Simulation summary

Ga2GeO7Si (Cm), (010) face, 12.4 Å film | DFT (PBEsol) | γ_surf 1.0 J m⁻²
CNZr2 (P4/mmm), (110) face, 9.3 Å film | RPBE | vacuum work function 2.8 eV
GaInN2 (Cm), (010) face, 8.4 Å film | r2SCAN+D3(BJ)-ATM | valence band maximum below the vacuum level 5.6 eV
Al4As2PSb (P-42m) | GFN1-xTB (tight binding) | atomic volume 22 Å³ per atom
Te4Ti5 (I4/m), neutral Te vacancy, 27-atom cell | DFT (PBE) | electronic DOS in a window of about ±0.4 eV centered on the Fermi energy 0.978 states/eV per atom
thenardite (disodium sulfate) (Fddd), (001) face, 15.4 Å film | DFT (PBEsol) | calculated E_g 4.9 eV
Ag3Pt (Pm-3m), (111) face, 9.3 Å film | DFT (PBE) (remark: doubtful) | electronic DOS in a window of about ±0.2 eV centered on the Fermi energy 0.375 states/eV per atom
TaSiC2 (R3m), (11-20) surface, 4.8 Å film | rev-vdW-DF2 (remark: doubtful: it includes the strain energy of another functional's geometry) | γ_surf 2.2 J m⁻²
ilmenite-type lithium metaniobate, substitutional Mo on the Nb site, 1 in 8 | DFT (PBEsol) | total spin magnetic moment of the cell 0.999 Bohr magnetons
GeTi (P6_3/mmc), (0001) face, 10.1 Å film | r2SCAN meta-GGA | valence band maximum below the vacuum level 4.8 eV
yttrium trichloride (YCl3) (C2/m) | LAK | orientationally averaged effective hole mass (harmonic average) 1.499 m_e
2H-stannic sulfide, substitutional Sb on the Sn site, under -1.6% of biaxial strain in the (0001) plane, 1 in 18 | vdW-DF-C09 (remark: doubtful: it includes the strain energy of another functional's geometry) | energy of substitution 1.1 eV